DFT results

MnFePd3Ni3 (space group P-4m2, No. 115), +0.5% (001) biaxial strain by PBEsol → length of lattice vector a 3.697 Å, cell parameter along the c axis 7.362 Å, crystal density 10.00 g cm⁻³, average nearest-neighbor distance 2.550 Å, shortest bond length from Mn to its first coordination sphere 2.614 Å, longest Mn–neighbour distance in the first coordination sphere 2.698 Å
Co2Cu2Al (space group Imm2, No. 44), -0.5% uniaxial deformation along [100] by WC → average DOS within approximately ±0.2 eV of the Fermi level 0.662 states/eV per atom, spin polarization ratio near the Fermi energy -37.35 %, largest atomic spin magnetic moment 1.499 μ_B
gamma-TiCu (space group P4/nmm, No. 129), pressure: 3 GPa by PBEsol → average DOS within approximately ±0.2 eV of the Fermi level 0.589 states/eV per atom, average Fermi velocity 4.011 10⁵ m/s
ZrSnHf2Si4O16 (space group Immm, No. 71), -3.6% biaxial (001) strain at constant perpendicular cell length by PBEsol → calculated min. direct gap 2.142 eV
TaMoC2 (space group R-3m, No. 166), pressure: 3 GPa by WC → average DOS within approximately ±0.2 eV of the Fermi level 0.442 states/eV per atom, average Fermi velocity 5.724 10⁵ m/s
Gd2Y2Fe3C6 (space group R-3m, No. 166) by PBE+U → atomic volume 14.7 A^3/atom
Ba2ZrTiO6 (space group Pmm2, No. 25), -2.25% (001) biaxial strain by PBE → strain-induced change in total energy 13.79 meV/atom, mean in-plane stress (negative in compression) -6.384 GPa
GeSiO4 (space group Cmmm), +1% biaxial strain in the (100) plane by rigid-ion Morse (force field) → strain-induced change in total energy 3.050 meV/atom, mean in-plane stress (negative in compression) 5.426 GPa
Ga3Al2Sb3Bi2 (space group R3m, No. 160) by PBEsol → atomic volume 30.0 A^3/atom
Fe3TlTe3 (space group P6_3/m, No. 176) by PBEsol → average DOS within approximately ±0.4 eV of the Fermi level 0.671 states/eV per atom, spin polarization ratio near the Fermi energy 32.88 %, largest atomic spin magnetic moment 2.064 μ_B
Ba5Ta2V2O15 (space group P-3m1, No. 164) by PBE+U → total magnetic moment per atom 0.00 μ_B/atom
RbNaTa2O6 (space group P4/mmm, No. 123) by SevenNet-l3i5+D3(BJ) (machine-learned potential) (remark: without LO-TO splitting) → highest Γ-point phonon frequency 844 cm⁻¹